When the reaction Ti(N(CH3)2)3(Cp)* → Ti(CH3NCH2)(N(CH3)2)2(Cp)* + H* on Si-terminated C54-TiSi2(111) precovered with 13.2 H per nm² (cell cross-section 1.82 nm^2) is calculated with rev-vdW-DF2 (remark: this method missed its lab check on clean surfaces' barriers; the surface itself rearranges; the layer rearranges into a lower form than its reference; the layer has a lower arrangement that the search missed; counts from the reactant's rearranged layer; the top may be too high, as its layer is in a higher form than the reactant's; the search may have missed a lower arrangement of the layer; may include a further rebuilding of the surface; no saddle, and the path may rise further), the peak energy of the proposed reaction pathway with respect to the adsorbed reactant is 1.12 eV.

We ran rev-vdW-DF2 on the elementary step Hf(HF)(NH)F2* → Hf(NH)F2* + HF* on HfN(100) with mixed Hf/N termination (remark: this method missed its lab check; freeing the products takes more than this barrier; no saddle, as the path falls straight to the products; a reactant or product has no intact minimum; the top lies below the separated reactants or products) and found that its peak energy of the proposed reaction pathway with respect to the adsorbed reactant is -0.10 eV.

When Mo(C6H6)2(ads) → Mo(C6H6)(ads) + C6H6(ads) on O-covered Mo(321), initial O coverage 10.8 atoms nm⁻² (cell cross-section 1.67 nm^2) is calculated with rev-vdW-DF2 (remark: this method missed its lab check on clean surfaces' barriers; includes a transfer of charge that depends on the cell, and is probably overstated; an adsorbed state may be short-lived; it may split as it lands; the barrier may be far too high, as the top wasn't joined to the reactant; no saddle, as the path falls straight to the products), the peak energy of the proposed reaction pathway with respect to the adsorbed reactant is 2.28 eV.

We ran RPBE//rev-vdW-DF2 on the surface reaction Ta(HCl)NCl4* → TaNCl4* + HCl* on the N termination of ε-phase TaN(10-11) (remark: no saddle, as the path falls straight to the products; a reactant or product has no intact minimum; further bonds break past the saddle; the top lies below the separated reactants or products) and found that its peak energy of the proposed reaction pathway with respect to the adsorbed reactant is -0.11 eV.

We ran RPBE//rev-vdW-DF2 on the reaction SiClOCH(CH3)2* → SiOCH(CH3)2* + Cl* on Si/Ti-terminated Ti5Si3(0001) (remark: the program warned about an electronic state; the barrier may be far too high, as the top wasn't joined to the reactant; no saddle, as the path falls straight to the products) and found that its peak energy of the proposed reaction pathway with respect to the adsorbed reactant is 0.80 eV.

We ran rev-vdW-DF2 on the reaction Ti(CH3)Cl3* → Ti(CH3)Cl2* + Cl* on Al-terminated γ-TiAl(110) precovered with 6.6 C2H5 per nm² (1.37 nm² cell) (remark: this method missed its lab check on clean surfaces' barriers; the surface itself rearranges; an adsorbed state may be short-lived; the barrier may be far too high, as the path may not begin at the reactant's lowest pose; the layer rearranges into a higher form than its reference, and a lower one may exist; may include a further rebuilding of the surface; the barrier may be far too high, as the top wasn't joined to the reactant; no saddle, as the path falls straight to the products) and found that its peak energy of the proposed reaction pathway with respect to the adsorbed reactant is 1.65 eV.

We ran optB88-vdW//rev-vdW-DF2 on the reaction NiCp(NO)* → Ni(cyclo[CCHCHCHCH])(NO)* + H* on Ni-terminated δ-Ni2Si(100) (axes b < a < c) precovered with 3.8 Cl per nm² (cell cross-section 1.05 nm^2) (remark: the same calculation in rev-vdW-DF2 missed its lab check on clean surfaces' barriers; the layer rearranges into a higher form than its reference, and a lower one may exist; an adsorbate's ring lies on the surface, and has nearly left its metal; no saddle was found on the path) and found that its peak energy of the proposed reaction pathway with respect to the adsorbed reactant is 1.54 eV.